Calculated properties

[r²SCAN] AlCo5Y12 (Immm): largest spin moment within a sphere = 1.52 μB
[r²SCAN] MoAgTeO6 (P-31c): largest spin moment within a sphere = 0.42 μB
[r2SCAN+U] Mn2ZrF8 (C2/m): largest spin moment within a sphere = 4.25 μB
[r²SCAN] AlAu8Mn2 (C2/m): largest spin moment within a sphere = 4.26 μB